Simulation summary

[hybrid DFT (HSE06)] indium gallium zinc oxide (ZnInGaO4) [R3m], Co_Zn center, ordered model, neutral, 3 unpaired electrons: nearest-neighbor Co–O distance (3 O atoms) = 2.00 Å, spring constant along the Co–O axis for each of the 3 nearest O atoms = 5.5 eV/Å², Co–O distance (4th nearest O atom) = 2.01 Å, bond-stretching force constant k between Co and its 4th closest O atom = 4.4 eV/Å², Co–O distance (5th nearest O atom) = 2.41 Å, bond-stretching force constant k between Co and its 5th closest O atom = -1.0 eV/Å²